At the DFT-r2SCAN level, Ti₄Mn₃Cu in Pmmm shows a ħω_p of 4.36 eV, a r.m.s. Fermi speed of 3.23 ×10⁵ m/s, a ρ·λ of 9.42 ×10⁻¹⁶ Ω m², a minimum plasma frequency of 3.78 eV, a maximum Drude plasma frequency of 4.82 eV and a ρ0λ along the best axis of 6.83 ×10⁻¹⁶ Ω m².
According to DFT-r2SCAN, Sr₂Rh₂Cd in Immm has a ħω_p of 3.42 eV, a r.m.s. Fermi speed of 4.38 ×10⁵ m/s, a ρ·λ of 20.2 ×10⁻¹⁶ Ω m², a minimum plasma frequency of 2.68 eV, a maximum Drude plasma frequency of 4.26 eV and a ρ0λ along the best axis of 13.8 ×10⁻¹⁶ Ω m².
At the DFT-r2SCAN level, Sr₂Ag₂Zn in C2/m shows a ħω_p of 3.28 eV, a r.m.s. Fermi speed of 4.98 ×10⁵ m/s, a ρ·λ of 24.2 ×10⁻¹⁶ Ω m², a minimum plasma frequency of 2.77 eV, a maximum Drude plasma frequency of 3.87 eV and a ρ0λ along the best axis of 17.9 ×10⁻¹⁶ Ω m².
According to DFT-r2SCAN, ScHf₃Ga₁₂ in P4mm has a ħω_p of 4.75 eV, a r.m.s. Fermi speed of 8.45 ×10⁵ m/s, a ρ·λ of 19.6 ×10⁻¹⁶ Ω m², a minimum plasma frequency of 3.63 eV, a maximum Drude plasma frequency of 5.22 eV and a ρ0λ along the best axis of 16.2 ×10⁻¹⁶ Ω m².
According to DFT-r2SCAN, ZrNiRhIr in Pmmm has a ħω_p of 5.06 eV, a r.m.s. Fermi speed of 4.17 ×10⁵ m/s, a ρ·λ of 8.97 ×10⁻¹⁶ Ω m², a minimum plasma frequency of 4.57 eV, a maximum Drude plasma frequency of 5.50 eV and a ρ0λ along the best axis of 7.28 ×10⁻¹⁶ Ω m².
According to DFT-r2SCAN, La₂CoCuC in P4/mmm has a ħω_p of 2.69 eV, a r.m.s. Fermi speed of 3.53 ×10⁵ m/s, a ρ·λ of 26.3 ×10⁻¹⁶ Ω m², a minimum plasma frequency of 2.50 eV, a maximum Drude plasma frequency of 2.78 eV and a ρ0λ along the best axis of 24.9 ×10⁻¹⁶ Ω m².
According to DFT-r2SCAN, Ba₄IrGa in C2/c has a ħω_p of 1.08 eV, a r.m.s. Fermi speed of 2.28 ×10⁵ m/s, a ρ·λ of 105 ×10⁻¹⁶ Ω m², a minimum plasma frequency of 0.98 eV, a maximum Drude plasma frequency of 1.22 eV and a ρ0λ along the best axis of 85.8 ×10⁻¹⁶ Ω m².
At the DFT-r2SCAN level, Ca₂Zn₆Ga in P-3m1 shows a ħω_p of 5.19 eV, a r.m.s. Fermi speed of 7.46 ×10⁵ m/s, a ρ·λ of 14.7 ×10⁻¹⁶ Ω m², a minimum plasma frequency of 5.01 eV, a maximum Drude plasma frequency of 5.53 eV and a ρ0λ along the best axis of 13.2 ×10⁻¹⁶ Ω m².
According to r2SCAN+rVV10, Sc4SBr6 in Pbam has a ħω_p of 1.94 eV, a r.m.s. Fermi speed of 3.62 ×10⁵ m/s, a ρ·λ of 51.3 ×10⁻¹⁶ Ω m², a minimum plasma frequency of 0.13 eV, a maximum Drude plasma frequency of 3.36 eV and a ρ0λ along the best axis of 17.2 ×10⁻¹⁶ Ω m².
According to DFT-r2SCAN, Rh2TaGe in I4/mmm has a ħω_p of 4.35 eV, a r.m.s. Fermi speed of 4.53 ×10⁵ m/s, a ρ·λ of 12.6 ×10⁻¹⁶ Ω m², a minimum plasma frequency of 4.17 eV, a maximum Drude plasma frequency of 4.69 eV and a ρ0λ along the best axis of 12.2 ×10⁻¹⁶ Ω m².
At the r2SCAN+rVV10 level, BaLaTe₂ in P6₃/mmc shows a ħω_p of 3.10 eV, a r.m.s. Fermi speed of 5.09 ×10⁵ m/s, a ρ·λ of 27.2 ×10⁻¹⁶ Ω m², a minimum plasma frequency of 2.91 eV, a maximum Drude plasma frequency of 3.44 eV and a ρ0λ along the best axis of 22.2 ×10⁻¹⁶ Ω m².
According to DFT-r2SCAN, PdIrSbO₆ in P-31c has a ħω_p of 1.34 eV, a r.m.s. Fermi speed of 1.93 ×10⁵ m/s, a ρ·λ of 56.7 ×10⁻¹⁶ Ω m², a minimum plasma frequency of 1.19 eV, a maximum Drude plasma frequency of 1.41 eV and a ρ0λ along the best axis of 51.9 ×10⁻¹⁶ Ω m².
According to DFT-r2SCAN, WMoCr in Amm2 has a ħω_p of 5.08 eV, a r.m.s. Fermi speed of 5.71 ×10⁵ m/s, a ρ·λ of 11.8 ×10⁻¹⁶ Ω m², a minimum plasma frequency of 4.12 eV, a maximum Drude plasma frequency of 5.57 eV and a ρ0λ along the best axis of 9.80 ×10⁻¹⁶ Ω m².
At the DFT-r2SCAN level, WIrB₄ in P-6m2 shows a ħω_p of 4.78 eV, a r.m.s. Fermi speed of 5.20 ×10⁵ m/s, a ρ·λ of 11.6 ×10⁻¹⁶ Ω m², a minimum plasma frequency of 3.58 eV, a maximum Drude plasma frequency of 6.55 eV and a ρ0λ along the best axis of 6.97 ×10⁻¹⁶ Ω m².
According to DFT-r2SCAN, YMg7 in I4/mmm has a ħω_p of 5.33 eV, a r.m.s. Fermi speed of 7.39 ×10⁵ m/s, a ρ·λ of 13.6 ×10⁻¹⁶ Ω m², a minimum plasma frequency of 4.15 eV, a maximum Drude plasma frequency of 5.83 eV and a ρ0λ along the best axis of 11.4 ×10⁻¹⁶ Ω m².
At the r2SCAN+rVV10 level, Cs₂BeVS₄ in Fddd shows a ħω_p of 1.15 eV, a r.m.s. Fermi speed of 1.98 ×10⁵ m/s, a ρ·λ of 80.9 ×10⁻¹⁶ Ω m², a minimum plasma frequency of 0.23 eV, a maximum Drude plasma frequency of 1.96 eV and a ρ0λ along the best axis of 28.1 ×10⁻¹⁶ Ω m².